Calculated properties

The band of the O-H stretch of hydrogen-bonded OH bonded to two Al (one mode per cell) at the reacting site after the step O-H* + SiMe2(NMe2)2 → O-SiMe2(NMe2)* + HNMe2 on hydroxylated (0001) surface of α-Al2O3 at a bridging OH coverage of 15.3 nm⁻² (cell area 1.4 nm²) was studied in r2SCAN+rVV10 (remark: such values missed their lab check in r2SCAN+rVV10; the product may have lower forms), where its ω_harm equals 3152 cm-1 and its harmonic vibrational frequency upon H-to-D isotopic substitution equals 2301 cm-1.